crystal  symmetry  functional  cell volume per atom [Å3/atom]
monoclinic Ba₂CaNbSe₆  C2/m  SevenNet-0 (machine-learned potential)  30